crystal; symmetry; theory; remark; computed absorption edge offset above E_g [eV]; E_onset (direct absorption, α = 10/μm) [eV]; direct contribution to the absorption coefficient at 589 nm [per μm]; photovoltaic efficiency limit of a 0.5 μm film from direct optical transitions [%]
FrAsCl6; C2/c; r2SCAN+rVV10 shifted to the HSE06 gap; -; 0.24; 3.02; 0.00; 7.3
AgLaPF; P4/nmm; r2SCAN shifted to the HSE06 gap; -; 0.08; 2.23; 3.6; 9.9
In2PoS4; I4/m; r2SCAN+rVV10 shifted to the HSE06 gap; -; 0.45; 3.16; 0.00; 7.7
In11Cu9Se20; I-4; r2SCAN+rVV10 shifted to the HSE06 gap; -; 0.35; 0.71; 21; 6.2
PaY2Tl2S6; C2/m; r2SCAN+rVV10 shifted to the HSE06 gap; -; 0.04; 2.20; 1.9; 17.3
PaSm2Na2S6; C2/m; r2SCAN+rVV10 shifted to the HSE06 gap; 4f levels left out; 0.06; 2.11; 10; 23.7
FeFr4SbCl12; P4/mmm; r2SCAN+U+rVV10 shifted to the HSE06 gap; -; 0.20; 3.67; 2.5; 17.6
Pt3TeS8; R-3m; r2SCAN+rVV10 shifted to the HSE06 gap; -; 0.06; 0.94; 9.5; 21.8
PtLiBr4; P21/c; r2SCAN+rVV10 shifted to the HSE06 gap; -; 0.04; 1.77; 0.21; 24.6
Rb2TeS; Pnma; r2SCAN+rVV10 shifted to the HSE06 gap; -; 0.29; 3.20; 0.00; 4.5
YbGeI4; C2/m; r2SCAN+rVV10 shifted to the HSE06 gap; -; 0.16; 2.89; 0.083; 17.5
Hf2MnK2Se6; C2/m; r2SCAN+rVV10 shifted to the HSE06 gap; -; 0.20; 2.59; 0.053; 16.5